{"formula": "hydroxylated α-Al2O3(0001), with 15.3 bridging OH per nm²", "case": "band of the O-H stretch of OH bonded to two Al (the higher in wavenumber of 2 such; 2 modes per cell) at the reacting site before the step O-H* + HfCl4 → O-HfCl3* + HCl, 1.4 nm² cell", "xc": "r²SCAN+rVV10", "remark": "such values missed their lab check in r2SCAN+rVV10", "intensity-weighted average harmonic wavenumber [cm-1]": 3865, "Morse-corrected vibrational frequency [cm-1]": 3678, "ω_harm (D in place of H) [cm-1]": 2813}
{"formula": "dehydrated a-SiO2 surface carrying free OH groups (1.4 per nm²) alongside strained, exposed Si atoms", "case": "Br atom (in Br3Hf; bonded to Hf, and to Si of the surface) of reacted HfBr4 (split into Br3Hf (on O and Si) and Br (on Si)), coverage 0.69 per nm²", "xc": "r²SCAN+rVV10", "remark": "one small patch, and a learned potential made the glass; the surface is metastable, as it has a lower form; other products may be lower", "Br–Hf bond length [angstrom]": 3.07, "distance from adsorbate Br to the bonded surface Si atom [angstrom]": 2.25, "vertical offset Δz from the highest non-H atom of the pre-adsorption surface [angstrom]": 0.6}
{"formula": "low-density a-InGaZnO4 (ρ = 4.75 g/cm³)", "case": "O atom (of a hydroxyl; neighbours In at 2.12 Å (which has 5 O), In at 2.40 Å (5 O); H at 0.979 Å; 0.98 Å from the defect) at interstitial H (charge +1; as a hydroxyl; nearest metals In at 2.6 Å, In at 2.6 Å, In at 3.0 Å, Ga at 3.0 Å and Zn at 3.3 Å)", "xc": "LAK ΔSCF on r²SCAN geometries", "remark": "a learned potential made the glass; without the cell's charged background, about 0.2 eV higher per unit of positive charge", "O 1s core-level shift (CLS) from the mean O binding energy in the pristine film [eV]": 1.52}
{"formula": "gas-phase dissociative ionization e⁻ + Zr(CH2SiMe3)Cl3 → Zr(CH2SiMe3)Cl2 + Cl⁺ + 2 e⁻", "xc": "B2GP-PLYP-D3(BJ)//ωB97X-D3(BJ)", "remark": "not checked against measurements", "thermochemical onset at 0 K [eV]": 18.07}
{"formula": "gas-phase reaction [V(NHMe)4]2 → 2 V(NHMe)4", "xc": "ωB97M(2)//PBE0-D3(BJ)", "remark": "not checked against measurements; a ground state's spin is unsure", "ΔH_diss(298 K) [kJ mol⁻¹]": 93.7}
{"formula": "reaction Ir(EtCp)(CO)2* + O* → Ir(cyclo[C(CHCH3)CHCHCHCH])(CO)2* + OH* on Ir(111)", "xc": "rev-vdW-DF2", "carbon-hydrogen distance in the activated complex (bond being broken) [angstrom]": 1.39, "dTS(H-O), forming bond [angstrom]": 1.23, "magnitude of the TS imaginary frequency with the slab atoms held fixed [cm-1]": 1294, "net Bader charge of the adsorbate at the transition state [e]": -0.67, "zero-point energy correction to the forward activation energy [eV]": -0.16}
{"formula": "LaCl2(OH2)⁺ + Cl + 2e⁻ channel in electron ionization of gaseous LaCl3(OH2)", "xc": "ωB97M-V//ωB97X-D3(BJ)", "remark": "not checked against measurements", "thermochemical onset at 0 K [eV]": 10.81}
{"formula": "hydrogen-covered silicon (001)-2×1 surface containing rebonded SB steps", "case": "reaction SnCl4(g) + H* → SnCl3* + HCl(g) (exchange with a surface group; the two bonds swap partners) at a surface Si atom that is rebonded to a step, 4.73 nm² cell", "xc": "r²SCAN+rVV10", "bond distance of the new Sn-Si bond in the product state [angstrom]": 2.58}
{"formula": "zincite (zinc oxide)", "case": "F at an interstitial site", "xc": "DD-RSH-CAM", "F–O nearest-neighbour bond length for charge +1 [angstrom]": 1.43, "F–Zn nearest-neighbour bond length for charge 0 [angstrom]": 1.93, "F–Zn nearest-neighbour bond length for charge -1 [angstrom]": 1.99}
{"formula": "CH3OH(a) → CH2OH(a) + H(a) on the Ru(10-15) facet", "xc": "rev-vdW-DF2", "carbon-hydrogen distance in the activated complex (bond being broken) [angstrom]": 1.45, "magnitude of the TS imaginary frequency with the slab atoms held fixed [cm-1]": 852, "net Bader charge of the adsorbate at the transition state [e]": -0.10, "zero-point energy correction to the forward activation energy [eV]": -0.17}
{"formula": "pristine AlN (10-10) facet", "case": "O atom (bonded to C, and to Al of the surface; one of 2 alike) of intact adsorbed CO2, coverage 1.08 per nm²", "xc": "PBEsol ΔSCF on r²SCAN+rVV10 geometries", "remark": "its lab check passed, but had no case like this", "O 1s core-level binding energy (CLBE, from the surface's pre-adsorption vacuum level, aligned to one measured peak) [eV]": 537.17}
{"formula": "Nb4CoP", "sg": "#124", "case": "r2SCAN structure", "xc": "PBEsol", "ballistic conductance per unit area across the (001) plane [×10¹⁵ S/m²]": 0.466, "ballistic conductance per unit area across the (100) plane [×10¹⁵ S/m²]": 0.410, "ballistic conductance per unit area across the (110) plane [×10¹⁵ S/m²]": 0.415, "ballistic conductance per unit area across the (101) plane [×10¹⁵ S/m²]": 0.464, "ballistic conductance per unit area across the (111) plane [×10¹⁵ S/m²]": 0.457}
{"formula": "reaction Co(EtCp)2(g) + Si2H6(g) → CoSi2(s) + 2 cyclo[C(CHCH3)CHCHCHCH](g) + 4 H2(g)", "xc": "ωB97M(2) with measured sublimation enthalpies and rev-vdW-DF2's formation energy of the solid", "remark": "the same calculation in ωB97M-V missed its lab check", "heat of reaction at 298 K (ΔH) [eV]": 1.37}
{"formula": "beta-Si3N4 (0001) surface, 6.0 NH2/nm² + 6.0 NH/nm²", "case": "reaction N-H* + Si2H6 → N-SiH3* + SiH4 (first ligand exchange), 1.50 nm² cell", "xc": "HSE06-D3(BJ)//r²SCAN+rVV10", "remark": "r2SCAN+rVV10 missed its lab check on barriers", "Ea from the adsorbed state [eV]": 1.22, "transition-state energy relative to the separated reactants [eV]": 0.78, "Ea,rev (from adsorbed products) [eV]": 1.76, "overall barrier height, largest energy difference between any state and a later, higher one, counting desorption [eV]": 1.22}
{"formula": "lone Mo adatom on the Au-alloyed Cu(100) surface, with Au in 25% of top-layer sites", "xc": "r²SCAN+rVV10", "remark": "this method missed its lab check on metal adatoms; the added element's arrangement is assumed; one such structure, met by chance", "ΔE_ads relative to the free atom, after incorporation into or rearrangement of the surface [eV]": -3.223}
{"formula": "bixbyite indium(III) oxide", "sg": "#206", "case": "Hf on the In site, in its lowest form at each charge", "xc": "DD-r²SCAN", "remark": "not checked against measurements", "relaxation volume ΔV_rel of the +1 charge state, Fermi energy at the valence band edge [Å^3]": -0.8, "relaxation volume in charge state +1 with the Fermi level at the conduction band minimum [Å^3]": 4.9, "min. slope of formation energy vs. (001) biaxial tensile strain across orientational variants of the defect, q = +1, EF = VBM [meV/%]": 4, "(dE_f/dε_∥)_max over orientations, (001) biaxial strain, tension positive, q = +1, EF = E_VBM [meV/%]": 15, "strain derivative of the defect formation energy for uniaxial stress along [110] (tensile strain positive), charge state +1, EF at the VBM, minimum over defect orientations [meV/%]": -1, "formation energy change per unit tensile strain under [110] uniaxial stress, highest value over orientations, q = +1, EF at the valence band maximum [meV/%]": 7}
{"formula": "surface step CH2CC* + O* → CHCC* + OH* on the (111) face of molybdenum", "xc": "rev-vdW-DF2", "remark": "this method missed its lab check", "activation energy relative to the separately adsorbed reactants [eV]": 1.26}
{"formula": "SiCl3F_ads → SiCl3_ads + F_ads on silicon-terminated TiSi2(111) with the C54 structure", "xc": "r²SCAN+rVV10//rev-vdW-DF2", "remark": "the same calculation in rev-vdW-DF2 missed its lab check; DFT didn't follow the whole path", "energy barrier for the surface reaction from the adsorbed initial state [eV]": 0.84, "Ea,app (from the gas-phase reactant) [eV]": 0.46}
{"formula": "amorphous HfO2 with 6.7×10¹⁴ OH/cm²", "case": "reaction [C4H10O3P]H* + MoCl5 → [C4H10O3P]MoCl4* + HCl at a full inhibitor layer of butylphosphonic acid (bound by BuPO3H2 + OH* → PC4H10O3* + H2O; 3.3 per nm²), 1.19 nm² cell", "xc": "r²SCAN+rVV10", "remark": "not checked against measurements; an unconfirmed saddle; one patch of a glass that a learned potential made", "transition-state energy relative to the separated reactants [eV]": 0.28, "activation barrier relative to the adsorbed state [eV]": 0.86}
{"formula": "monovacancy on the (111) surface of bcc tungsten", "case": "ideal cut", "xc": "RPBE + transition-state theory with r²SCAN vibrations", "remark": "the same calculation in r2SCAN missed its lab check on pure metals' adatoms; this ideal face wouldn't be stable in equilibrium", "common logarithm of the diffusion coefficient of the individual defect in cm²/s at 300 °C": -18.1, "log₁₀(δD_s / cm³ s⁻¹) at 100 °C": -44.6, "log₁₀(δD_s / cm³ s⁻¹) at 300 °C": -32.1, "log₁₀(δD_s / cm³ s⁻¹) at 400 °C": -28.6}
{"formula": "gallium zinc oxide (amorphous, 1 Ga per 2 Zn)", "case": "Zn atom (bonded to 4 O; 3.32 Å from the defect) at interstitial H (charge +1; as a hydroxyl; nearest metals Zn at 2.5 Å, Zn at 2.7 Å, Zn at 2.8 Å, Ga at 2.8 Å and Ga at 3.1 Å)", "xc": "LAK on r²SCAN geometries", "remark": "such values missed their lab check; a learned potential made the glass; includes a lasting rearrangement of the glass", "nuclear quadrupole coupling constant C_Q of ⁶⁷Zn [MHz]": 20.2}
{"formula": "4H-silicon carbide", "case": "Re on the Si site, on the hexagonal site of Si, net spin 1 μB at charge 0 and 0 μB at charge -1", "xc": "r²SCAN + one-dimensional multiphonon theory with HSE06 coupling", "remark": "such values missed their lab check badly, and real capture can be far faster", "direct multiphonon electron capture cross-section at 300 K, charge state 0 [cm²]": 1.2e-16}
{"formula": "gaseous PtF4", "case": "10 Pa in 100 Pa of N2", "xc": "unimolecular rate theory on CCSD(T)//PBE0-D3(BJ)", "remark": "the same calculation in ωB97M-V missed its lab check on main-group rates; the program warned about an electronic state; spin-orbit coupling is treated only roughly", "log10 of the upper-bound overall first-order rate of one-step unimolecular decomposition in s⁻¹ at 100 °C": -18.5, "log10 of the upper-bound overall first-order rate of one-step unimolecular decomposition in s⁻¹ at 200 °C": -11.8, "log10 of the upper-bound overall first-order rate of one-step unimolecular decomposition in s⁻¹ at 300 °C": -7.5, "log10 of the upper-bound overall first-order rate of one-step unimolecular decomposition in s⁻¹ at 400 °C": -4.6, "temperature at which the upper bound on the total single-step unimolecular decomposition rate constant reaches 0.01 s⁻¹ [°C]": 530}
{"formula": "Fe_Ti–V_O at the 180° (100) DW in t-BaTiO3", "case": "with a and b clamped to SrTiO3, charge +1, defect at (0.5, 0.5, 0.5) and (0.5, 0.5, 0) of the non-polar parent's cell, one defect per 65 Å² of wall, wall moving held flat", "xc": "LDA on r²SCAN+rVV10 geometries", "remark": "not checked against measurements; may not be converged with the cell's length", "total barrier to moving the same area of domain wall with no defect present [eV]": 0.350}
{"formula": "OH⁻-induced splitting of Si(NH2)3-NHCH3 (SiCN model cluster) at its Si–N bond under aqueous conditions", "case": "3 further explicit waters, etchant at 1 mol/L, associative path", "xc": "r²SCAN-D4/SMD//B3LYP-D4", "remark": "this method missed its lab check", "Gibbs free energy of the reactant complex relative to the separated reactants at 25 °C [kJ mol⁻¹]": 18.9, "G_rel of the 1st TS (forming Si–O bond, 25 °C, zero at separated reactants) [kJ mol⁻¹]": 70.4, "relative free energy ΔG of the adduct IM1 at 25 °C (separated reactants taken as zero) [kJ mol⁻¹]": 36.7, "Gibbs energy ΔG of the 2nd intermediate (addition complex) relative to the infinitely separated reactants at 25 °C [kJ mol⁻¹]": 19.6, "ΔG(separated reactants → product complex) at 25 °C [kJ mol⁻¹]": -35.5}
{"formula": "YAG (Y3Al5O12)", "sg": "Ia-3d", "case": "interstitial Ti", "xc": "DD-RSH-CAM", "remark": "a lower state may be missing; less sure for a partly filled d or f shell; the host's gap may be too wide; this method missed its lab check", "(4+/3+) level relative to the valence band maximum [eV]": 3.56, "(4+/3+) level's depth below the conduction band minimum [eV]": 4.53, "(3+/2+) level relative to the valence band maximum [eV]": 5.32, "(3+/2+) level's depth below the conduction band minimum [eV]": 2.77, "(2+/0) level relative to the valence band maximum [eV]": 7.10, "(2+/0) level's depth below the conduction band minimum [eV]": 0.99}
{"formula": "Si-doped tetragonal ZrO2 (P42/nmc) with 6.25% of the cation sites substituted", "case": "clamped to the polar phase's (001) plane at +1% biaxial strain, in its own lowest orientation, one quasi-random Zr30Si2O64 cell", "xc": "r²SCAN+rVV10", "remark": "the tetragonal cell is distorted, and is tetragonal only on average", "density [g/cm³]": 5.778, "effective IR-active phonon frequency [cm-1]": 237}
{"formula": "α-gallium(III) oxide", "sg": "#167", "case": "Ti on the Ga site, charge +1, no free-carrier scattering, 1e20 defects/cm³, averaged over directions", "xc": "PBEsol (partly with r²SCAN force constants) + T-matrix and Boltzmann transport", "remark": "the same calculation in r2SCAN missed its lab check on dopants that give free carriers; the defect's scattering is probably a little low", "kL (T = 200 K) [W/(m·K)]": 24.8, "kL (T = 400 K) [W/(m·K)]": 10.6, "kL (T = 600 K) [W/(m·K)]": 6.95}
{"formula": "indium gallium oxide (amorphous, 3 In per 1 Ga)", "case": "O atom (bonded to 3 In and 1 Ga; 2.88 Å from the defect) at interstitial H (charge -1; as H on metal; nearest metals In at 1.8 Å, In at 1.9 Å, Ga at 2.8 Å, Ga at 3.2 Å and In at 3.5 Å)", "xc": "HSE06 on r²SCAN geometries", "remark": "such values missed their lab check; a learned potential made the glass; usually not the lowest form at this charge; the sign means little, as η is near 1", "¹⁷O quadrupole coupling C_Q (eQV_zz/h) [MHz]": 2.47}
{"formula": "gas-phase dissociative ionization e⁻ + NHiPr → iPr + NH⁺ + 2 e⁻", "case": "parent molecule: isopropylaminyl radical", "xc": "PBE0-D3(BJ)//ωB97X-D3(BJ)", "remark": "not checked against measurements; a ground state's spin is unsure", "thermochemical onset at 0 K [eV]": 16.96}
{"formula": "CN on Al3Sc(111) with mixed Al/Sc termination", "case": "1.16 nm² cell", "xc": "rev-vdW-DF2", "remark": "the surface itself rearranges; may be far too high, as forms that rebuild the surface were set aside", "WF at 6.9 per nm² [eV]": 4.89, "WF at 7.7 per nm² [eV]": 5.10, "WF at 8.6 per nm² [eV]": 5.32}
{"formula": "an adatom of Bi on free-standing monolayer 2H-WSe2", "xc": "HSE06", "remark": "such sites, shapes and spins missed their lab check", "M_tot (spin only, q = +1) [μ_B]": 2, "d(Bi–Se) to the nearest neighbour at q = +1 [angstrom]": 2.71, "elevation of the bismuth atom above the sheet's outer plane of atoms with charge +1 [angstrom]": 2.63, "Bi Bader charge, charge state +1 [e]": 0.57, "M_tot (spin only, q = 0) [μ_B]": 3, "M_tot (spin only, q = -1) [μ_B]": 2}